Sn₃Mn₂O₈ (C2/m, monoclinic)
functional: hybrid DFT (HSE06)
electronic contribution to the dielectric constant: 3.63
refraction index: 1.90
birefringence δ: 0.120
electronic zero-frequency reflectivity R(0): 0.097
electronic polarisability: 18.8 Å³ per formula unit

ScInP₂O₈ (I4̄m2, tetragonal)
functional: DFT (r2SCAN)
phonon frequency ω of the mode with the highest Raman intensity: 1012 cm⁻¹
percentage of the total Raman spectral area in the strongest line: 17
Raman scattering efficiency of the most intense mode: 35 ×10⁻⁹ per cm per sr
total Raman scattering efficiency S: 200 ×10⁻⁹ per cm per sr
⟨ε∞⟩: 3.40

GeSbS (Pnna, orthorhombic), evaluated at temperature T = 600 K
functional: r2SCAN+rVV10
median mean free path of heat-carrying phonons: 31 nm
thermal-conductivity-weighted median phonon group velocity: 1.5 km s⁻¹
median relaxation time of heat-carrying phonons: 17 ps

VLuO₃ perovskite
functional: PBEsol+U
highest polar LO phonon frequency: 669 cm⁻¹

In₂Zn₅S₈ (I4̄m2, tetragonal)
functional: DFT (r2SCAN)
static εr: 9

In₂AgAsTe₂ (I4̄m2, tetragonal), evaluated at temperature T = 300 K
functional: r2SCAN+rVV10
frequency ω at which the normalized cumulative κL reaches 50%: 31 cm⁻¹
frequency ω at which the normalized cumulative κL reaches 90%: 78 cm⁻¹

In2GaAlTe4 (C2)
functional: r2SCAN+SOC
remark: The undoped crystal's own electrons and holes change the coefficient by 10 μV/K or more up to 10¹⁹ per cm³ at 600 K and up to 10²⁰ at 900 K, and the second set's often at heavier doping and lower temperature too. Those values, of which some even have their sign reversed, hang on the gap, and on giving electrons and holes the same relaxation time. r2SCAN usually makes a gap too narrow. HSE06 gives these bands a gap of 0.70 eV
intrinsic carrier concentration at 300 K: 4.1e+15 cm^-3
intrinsic carrier concentration at 600 K: 1.5e+18 cm^-3
intrinsic carrier concentration at 900 K: 1.3e+19 cm^-3

Co₂FeMn (P4/mmm, tetragonal)
functional: DFT (PBEsol)
electron-phonon resistivity at 300 K: 7 μΩ cm

LaSi₃N₅ (P2₁2₁2₁, orthorhombic)
functional: DFT (r2SCAN)
specific heat (300 K): 0.467 kJ/(kg K)

ordered In₀.₅Ga₁.₅O₃ (P1̄, triclinic)
functional: DFT (r2SCAN)
static εr: 11

MgRb₃H₅ (I4/mcm, tetragonal), negative charge carriers (e⁻)
functional: r2SCAN+SOC
maximum PF/τ at 300 K: 13 ×10¹⁰ W/(m K² s)
maximum PF/τ at 600 K: 35 ×10¹⁰ W/(m K² s)
maximum PF/τ at 900 K: 56 ×10¹⁰ W/(m K² s)

W₂BiAgO₈ (I4̄, tetragonal), evaluated at temperature T = 300 K
functional: DFT (r2SCAN)
cubic-to-harmonic force ratio in percent at classical thermal displacements: 15
percentage of the inverse lifetime of heat-carrying phonons due to four-phonon collisions: 16
off-diagonal contribution to lattice thermal conductivity in percent: 45